Calculated properties

BaZn3As3 (Pm-3n) / r²SCAN / Zn–As nearest-neighbor distance 2.45 Å / Ba–Zn nearest-neighbor distance 3.88 Å
trigonal NiIr2O6 (No. 150) / r2SCAN+U / density of states at the Fermi level with spin-orbit coupling 0.61 per eV per atom
tetragonal BaCa2MgCu (No. 123) / r²SCAN / Ba 5p electron count per atom (filled states) 6.0 / Ba 5p-band center vs. EF (occupied states) -14.56 eV / Cu 3d electron count per atom (filled states) 9.9 / Cu 3d-band center vs. EF (occupied states) -3.18 eV
tetragonal BaSrFe2O6 (No. 123) / HSE06 / calculated E_gap 0.00 eV